Computed values

Q: What does PBEsol + Boltzmann transport with a constant mean free path give for LuCuSi (P6_3/mmc, no. 194) (r2SCAN lattice parameters and atomic positions) (remark: not checked against measurements)?
A: The three-axis average of the transverse orbital MR at a field-mean free path product of 100 T nm is 2.2 %, the three-axis average of the transverse orbital MR at a field-mean free path product of 1000 T nm is 63 %, the orbital Δρ/ρ (B ∥ I, three-axis average, Bℓ = 100 T nm) is 0.48 % and the orbital Δρ/ρ (B ∥ I, three-axis average, Bℓ = 1000 T nm) is 9.5 %.

Q: What does HSE06 + Boltzmann transport with a constant mean free path give for C14 Laves phase KPb2 (r2SCAN lattice parameters and atomic positions) (remark: not checked against measurements)?
A: The three-axis average of the transverse orbital MR at a field-mean free path product of 100 T nm is 2.4 %, the three-axis average of the transverse orbital MR at a field-mean free path product of 1000 T nm is 58 %, the orbital Δρ/ρ (B ∥ I, three-axis average, Bℓ = 100 T nm) is 0.73 % and the orbital Δρ/ρ (B ∥ I, three-axis average, Bℓ = 1000 T nm) is 15 %.

Q: What does HSE06 + Boltzmann transport with a constant mean free path give for Y2Ni12P7 (P-6, no. 174) (r2SCAN lattice parameters and atomic positions) (remark: not checked against measurements)?
A: The three-axis average of the transverse orbital MR at a field-mean free path product of 100 T nm is 1.6 %, the three-axis average of the transverse orbital MR at a field-mean free path product of 1000 T nm is 60 %, the orbital Δρ/ρ (B ∥ I, three-axis average, Bℓ = 100 T nm) is 0.88 % and the orbital Δρ/ρ (B ∥ I, three-axis average, Bℓ = 1000 T nm) is 20 %.

Q: What does LAK + Boltzmann transport with a constant mean free path give for cubic ReO3 (Pm-3m) (r2SCAN structure) (remark: not checked against measurements)?
A: The three-axis average of the transverse orbital MR at a field-mean free path product of 100 T nm is 0.35 %, the three-axis average of the transverse orbital MR at a field-mean free path product of 1000 T nm is 12 %, the orbital Δρ/ρ (B ∥ I, three-axis average, Bℓ = 100 T nm) is 0.086 % and the orbital Δρ/ρ (B ∥ I, three-axis average, Bℓ = 1000 T nm) is 1.9 %.

Q: What does PBEsol + Boltzmann transport with a constant mean free path give for cubic NiP2 (Pa-3) (r2SCAN structure) (remark: not checked against measurements; it has a gap, or nearly one, in some functional, so may be no metal)?
A: The three-axis average of the transverse orbital MR at a field-mean free path product of 100 T nm is 2.6 %, the three-axis average of the transverse orbital MR at a field-mean free path product of 1000 T nm is 170 %, the orbital Δρ/ρ (B ∥ I, three-axis average, Bℓ = 100 T nm) is 0.13 % and the orbital Δρ/ρ (B ∥ I, three-axis average, Bℓ = 1000 T nm) is 1.3 %.

Q: What does LAK + Boltzmann transport with a constant mean free path give for CoGa3 (P4_2/mnm, no. 136) (r2SCAN lattice parameters and atomic positions) (remark: not checked against measurements)?
A: The three-axis average of the transverse orbital MR at a field-mean free path product of 100 T nm is 2.4 %, the three-axis average of the transverse orbital MR at a field-mean free path product of 1000 T nm is 73 %, the orbital Δρ/ρ (B ∥ I, three-axis average, Bℓ = 100 T nm) is 1.8 % and the orbital Δρ/ρ (B ∥ I, three-axis average, Bℓ = 1000 T nm) is 40 %.

Q: What does r²SCAN + SOC + Boltzmann transport with a constant mean free path give for Y2B3C2 (Cmmm, no. 65) (r2SCAN-relaxed structure, a < c < b) (remark: not checked against measurements)?
A: The three-axis average of the transverse orbital MR at a field-mean free path product of 100 T nm is 0.91 %, the three-axis average of the transverse orbital MR at a field-mean free path product of 1000 T nm is 32 %, the orbital Δρ/ρ (B ∥ I, three-axis average, Bℓ = 100 T nm) is 0.48 % and the orbital Δρ/ρ (B ∥ I, three-axis average, Bℓ = 1000 T nm) is 11 %.

Q: What does LAK + Boltzmann transport with a constant mean free path give for YCoAl2 (Cmcm, no. 63) (r2SCAN-relaxed structure, a < c < b) (remark: not checked against measurements)?
A: The three-axis average of the transverse orbital MR at a field-mean free path product of 100 T nm is 1.5 %, the three-axis average of the transverse orbital MR at a field-mean free path product of 1000 T nm is 33 %, the orbital Δρ/ρ (B ∥ I, three-axis average, Bℓ = 100 T nm) is 0.43 % and the orbital Δρ/ρ (B ∥ I, three-axis average, Bℓ = 1000 T nm) is 12 %.

Q: What does r²SCAN + Boltzmann transport with a constant mean free path give for 1T-TiSe2 (r2SCAN lattice parameters and atomic positions) (remark: not checked against measurements; without dispersion, so weakly bound layers or chains may lie too far apart; it has a gap, or nearly one, in some functional, so may be no metal; the lattice has imaginary phonons at 295 K in one or more functionals)?
A: The three-axis average of the transverse orbital MR at a field-mean free path product of 100 T nm is 1.9 %, the three-axis average of the transverse orbital MR at a field-mean free path product of 1000 T nm is 100 %, the orbital Δρ/ρ (B ∥ I, three-axis average, Bℓ = 100 T nm) is 0.54 % and the orbital Δρ/ρ (B ∥ I, three-axis average, Bℓ = 1000 T nm) is 13 %.

Task: estimate the PBEsol + Boltzmann transport with a constant mean free path result for Sc2BC2 (I4/mmm) (r2SCAN structure) (remark: not checked against measurements).
Answer: three-axis average of the transverse orbital MR at a field-mean free path product of 100 T nm 0.82 %, three-axis average of the transverse orbital MR at a field-mean free path product of 1000 T nm 16 %, orbital Δρ/ρ (B ∥ I, three-axis average, Bℓ = 100 T nm) 0.35 % and orbital Δρ/ρ (B ∥ I, three-axis average, Bℓ = 1000 T nm) 8.7 %

Task: estimate the r²SCAN + SOC + Boltzmann transport with a constant mean free path result for CaMgPb (Pnma, no. 62) (r²SCAN meta-GGA geometry, axes labelled c, a, b from longest to shortest) (remark: not checked against measurements; its Fermi surface is small, so slight doping could change this greatly).
Answer: three-axis average of the transverse orbital MR at a field-mean free path product of 100 T nm 3.0 %, three-axis average of the transverse orbital MR at a field-mean free path product of 1000 T nm 110 %, orbital Δρ/ρ (B ∥ I, three-axis average, Bℓ = 100 T nm) 0.39 % and orbital Δρ/ρ (B ∥ I, three-axis average, Bℓ = 1000 T nm) 6.6 %

Q: What does PBEsol + Boltzmann transport with a constant mean free path give for CsCl-type RuAl (r2SCAN lattice parameters and atomic positions) (remark: not checked against measurements)?
A: The three-axis average of the transverse orbital MR at a field-mean free path product of 100 T nm is 0.40 %, the three-axis average of the transverse orbital MR at a field-mean free path product of 1000 T nm is 14 %, the orbital Δρ/ρ (B ∥ I, three-axis average, Bℓ = 100 T nm) is 0.11 % and the orbital Δρ/ρ (B ∥ I, three-axis average, Bℓ = 1000 T nm) is 2.3 %.

Q: What does r²SCAN + Boltzmann transport with a constant mean free path give for Mo3Re2C (P4_132, no. 213) (r2SCAN lattice parameters and atomic positions) (remark: not checked against measurements)?
A: The three-axis average of the transverse orbital MR at a field-mean free path product of 100 T nm is 4.6 %, the three-axis average of the transverse orbital MR at a field-mean free path product of 1000 T nm is 88 %, the orbital Δρ/ρ (B ∥ I, three-axis average, Bℓ = 100 T nm) is 3.0 % and the orbital Δρ/ρ (B ∥ I, three-axis average, Bℓ = 1000 T nm) is 38 %.

Task: estimate the r²SCAN + Boltzmann transport with a constant mean free path result for CsCl-type ScRh (r2SCAN lattice parameters and atomic positions) (remark: not checked against measurements).
Answer: three-axis average of the transverse orbital MR at a field-mean free path product of 100 T nm 3.0 %, three-axis average of the transverse orbital MR at a field-mean free path product of 1000 T nm 64 %, orbital Δρ/ρ (B ∥ I, three-axis average, Bℓ = 100 T nm) 0.29 % and orbital Δρ/ρ (B ∥ I, three-axis average, Bℓ = 1000 T nm) 2.8 %

Task: estimate the LAK + Boltzmann transport with a constant mean free path result for RhHg2 (P4/mmm, no. 123) (r2SCAN lattice parameters and atomic positions) (remark: not checked against measurements).
Answer: three-axis average of the transverse orbital MR at a field-mean free path product of 100 T nm 0.80 %, three-axis average of the transverse orbital MR at a field-mean free path product of 1000 T nm 22 %, orbital Δρ/ρ (B ∥ I, three-axis average, Bℓ = 100 T nm) 0.22 % and orbital Δρ/ρ (B ∥ I, three-axis average, Bℓ = 1000 T nm) 7.2 %

Q: What does LAK + Boltzmann transport with a constant mean free path give for Ru2NbAl (Fm-3m, no. 225) (r2SCAN lattice parameters and atomic positions) (remark: not checked against measurements; its Fermi surface is small, so slight doping could change this greatly; it has a gap, or nearly one, in some functional, so may be no metal)?
A: The three-axis average of the transverse orbital MR at a field-mean free path product of 100 T nm is 6.6 %, the three-axis average of the transverse orbital MR at a field-mean free path product of 1000 T nm is 360 %, the orbital Δρ/ρ (B ∥ I, three-axis average, Bℓ = 100 T nm) is 0.52 % and the orbital Δρ/ρ (B ∥ I, three-axis average, Bℓ = 1000 T nm) is 1.8 %.

Q: What does PBEsol + Boltzmann transport with a constant mean free path give for La2Cu2In (P4/mbm) (r2SCAN structure) (remark: not checked against measurements)?
A: The three-axis average of the transverse orbital MR at a field-mean free path product of 100 T nm is 3.1 %, the three-axis average of the transverse orbital MR at a field-mean free path product of 1000 T nm is 57 %, the orbital Δρ/ρ (B ∥ I, three-axis average, Bℓ = 100 T nm) is 1.4 % and the orbital Δρ/ρ (B ∥ I, three-axis average, Bℓ = 1000 T nm) is 27 %.

Q: What does HSE06 + Boltzmann transport with a constant mean free path give for LiPdGa2 (Fm-3m, no. 225) (r2SCAN lattice parameters and atomic positions) (remark: not checked against measurements)?
A: The three-axis average of the transverse orbital MR at a field-mean free path product of 100 T nm is 0.58 %, the three-axis average of the transverse orbital MR at a field-mean free path product of 1000 T nm is 18 %, the orbital Δρ/ρ (B ∥ I, three-axis average, Bℓ = 100 T nm) is 0.51 % and the orbital Δρ/ρ (B ∥ I, three-axis average, Bℓ = 1000 T nm) is 17 %.

Q: What does LAK + Boltzmann transport with a constant mean free path give for CsCl-type LiPd (Pm-3m) (r2SCAN structure) (remark: not checked against measurements)?
A: The three-axis average of the transverse orbital MR at a field-mean free path product of 100 T nm is 0.033 %, the three-axis average of the transverse orbital MR at a field-mean free path product of 1000 T nm is 1.4 %, the orbital Δρ/ρ (B ∥ I, three-axis average, Bℓ = 100 T nm) is 0.009 % and the orbital Δρ/ρ (B ∥ I, three-axis average, Bℓ = 1000 T nm) is 0.53 %.

Task: estimate the HSE06 + Boltzmann transport with a constant mean free path result for AuCu3-type YTl3 (Pm-3m) (r2SCAN structure) (remark: not checked against measurements).
Answer: three-axis average of the transverse orbital MR at a field-mean free path product of 100 T nm 3.4 %, three-axis average of the transverse orbital MR at a field-mean free path product of 1000 T nm 53 %, orbital Δρ/ρ (B ∥ I, three-axis average, Bℓ = 100 T nm) 1.8 % and orbital Δρ/ρ (B ∥ I, three-axis average, Bℓ = 1000 T nm) 29 %

Task: estimate the r²SCAN + SOC + Boltzmann transport with a constant mean free path result for LiGa (Fd-3m, no. 227) (r2SCAN lattice parameters and atomic positions) (remark: not checked against measurements).
Answer: three-axis average of the transverse orbital MR at a field-mean free path product of 100 T nm 6.3 %, three-axis average of the transverse orbital MR at a field-mean free path product of 1000 T nm 200 %, orbital Δρ/ρ (B ∥ I, three-axis average, Bℓ = 100 T nm) 4.0 % and orbital Δρ/ρ (B ∥ I, three-axis average, Bℓ = 1000 T nm) 78 %

Q: What does r²SCAN + Boltzmann transport with a constant mean free path give for Ir2Si (Pnma, no. 62) (r²SCAN meta-GGA geometry, axes labelled c, a, b from longest to shortest) (remark: not checked against measurements)?
A: The three-axis average of the transverse orbital MR at a field-mean free path product of 100 T nm is 1.6 %, the three-axis average of the transverse orbital MR at a field-mean free path product of 1000 T nm is 41 %, the orbital Δρ/ρ (B ∥ I, three-axis average, Bℓ = 100 T nm) is 0.93 % and the orbital Δρ/ρ (B ∥ I, three-axis average, Bℓ = 1000 T nm) is 21 %.

Task: estimate the HSE06 + Boltzmann transport with a constant mean free path result for HfNi4P2 (P4_2/mnm, no. 136) (r2SCAN lattice parameters and atomic positions) (remark: not checked against measurements).
Answer: three-axis average of the transverse orbital MR at a field-mean free path product of 100 T nm 2.0 %, three-axis average of the transverse orbital MR at a field-mean free path product of 1000 T nm 44 %, orbital Δρ/ρ (B ∥ I, three-axis average, Bℓ = 100 T nm) 0.62 % and orbital Δρ/ρ (B ∥ I, three-axis average, Bℓ = 1000 T nm) 10 %

Q: What does LAK + Boltzmann transport with a constant mean free path give for Ni8Bi8SI (P4, no. 75) (r2SCAN lattice parameters and atomic positions) (remark: not checked against measurements)?
A: The three-axis average of the transverse orbital MR at a field-mean free path product of 100 T nm is 2.5 %, the three-axis average of the transverse orbital MR at a field-mean free path product of 1000 T nm is 71 %, the orbital Δρ/ρ (B ∥ I, three-axis average, Bℓ = 100 T nm) is 0.92 % and the orbital Δρ/ρ (B ∥ I, three-axis average, Bℓ = 1000 T nm) is 18 %.

Task: estimate the PBEsol + Boltzmann transport with a constant mean free path result for monoclinic NbTe2 (r2SCAN-optimized geometry with lattice parameters b < c < a) (remark: not checked against measurements; without dispersion, so weakly bound layers or chains may lie too far apart).
Answer: three-axis average of the transverse orbital MR at a field-mean free path product of 100 T nm 3.6 %, three-axis average of the transverse orbital MR at a field-mean free path product of 1000 T nm 68 %, orbital Δρ/ρ (B ∥ I, three-axis average, Bℓ = 100 T nm) 2.2 % and orbital Δρ/ρ (B ∥ I, three-axis average, Bℓ = 1000 T nm) 36 %

Task: estimate the r²SCAN + SOC + Boltzmann transport with a constant mean free path result for MgAg2Cd (Fm-3m, no. 225) (r2SCAN lattice parameters and atomic positions) (remark: not checked against measurements).
Answer: three-axis average of the transverse orbital MR at a field-mean free path product of 100 T nm 0.72 %, three-axis average of the transverse orbital MR at a field-mean free path product of 1000 T nm 22 %, orbital Δρ/ρ (B ∥ I, three-axis average, Bℓ = 100 T nm) 0.29 % and orbital Δρ/ρ (B ∥ I, three-axis average, Bℓ = 1000 T nm) 10 %

Task: estimate the HSE06 + Boltzmann transport with a constant mean free path result for Pt5TlAs (P4/mmm, no. 123) (r2SCAN lattice parameters and atomic positions) (remark: not checked against measurements).
Answer: three-axis average of the transverse orbital MR at a field-mean free path product of 100 T nm 1.2 %, three-axis average of the transverse orbital MR at a field-mean free path product of 1000 T nm 44 %, orbital Δρ/ρ (B ∥ I, three-axis average, Bℓ = 100 T nm) 0.30 % and orbital Δρ/ρ (B ∥ I, three-axis average, Bℓ = 1000 T nm) 11 %

Q: What does PBEsol + Boltzmann transport with a constant mean free path give for Zr5Sb3S (P63/mcm) (r2SCAN structure) (remark: not checked against measurements)?
A: The three-axis average of the transverse orbital MR at a field-mean free path product of 100 T nm is 4.3 %, the three-axis average of the transverse orbital MR at a field-mean free path product of 1000 T nm is 86 %, the orbital Δρ/ρ (B ∥ I, three-axis average, Bℓ = 100 T nm) is 2.2 % and the orbital Δρ/ρ (B ∥ I, three-axis average, Bℓ = 1000 T nm) is 26 %.

Task: estimate the PBEsol + Boltzmann transport with a constant mean free path result for BaRh2Ge2 (I4/mmm) (r2SCAN structure) (remark: not checked against measurements).
Answer: three-axis average of the transverse orbital MR at a field-mean free path product of 100 T nm 0.80 %, three-axis average of the transverse orbital MR at a field-mean free path product of 1000 T nm 21 %, orbital Δρ/ρ (B ∥ I, three-axis average, Bℓ = 100 T nm) 0.24 % and orbital Δρ/ρ (B ∥ I, three-axis average, Bℓ = 1000 T nm) 6.2 %

Task: estimate the LAK + Boltzmann transport with a constant mean free path result for LaCu2 (P6/mmm, no. 191) (r2SCAN lattice parameters and atomic positions) (remark: not checked against measurements).
Answer: three-axis average of the transverse orbital MR at a field-mean free path product of 100 T nm 0.90 %, three-axis average of the transverse orbital MR at a field-mean free path product of 1000 T nm 34 %, orbital Δρ/ρ (B ∥ I, three-axis average, Bℓ = 100 T nm) 0.40 % and orbital Δρ/ρ (B ∥ I, three-axis average, Bℓ = 1000 T nm) 10 %

Task: estimate the r²SCAN + Boltzmann transport with a constant mean free path result for Nb5Se4 (I4/m, no. 87) (r2SCAN lattice parameters and atomic positions) (remark: not checked against measurements).
Answer: three-axis average of the transverse orbital MR at a field-mean free path product of 100 T nm 3.3 %, three-axis average of the transverse orbital MR at a field-mean free path product of 1000 T nm 73 %, orbital Δρ/ρ (B ∥ I, three-axis average, Bℓ = 100 T nm) 1.9 % and orbital Δρ/ρ (B ∥ I, three-axis average, Bℓ = 1000 T nm) 31 %

Q: What does PBEsol + Boltzmann transport with a constant mean free path give for Mg2Ni3Si (R-3m, no. 166) (r2SCAN lattice parameters and atomic positions) (remark: not checked against measurements)?
A: The three-axis average of the transverse orbital MR at a field-mean free path product of 100 T nm is 2.6 %, the three-axis average of the transverse orbital MR at a field-mean free path product of 1000 T nm is 76 %, the orbital Δρ/ρ (B ∥ I, three-axis average, Bℓ = 100 T nm) is 1.4 % and the orbital Δρ/ρ (B ∥ I, three-axis average, Bℓ = 1000 T nm) is 35 %.